crystal	space group	method	calculated band gap [eV]
TiSn3S6Se2	R-3m	HSEsol	0.95
rhombohedral Ir3Te2	R32	HSEsol	0.00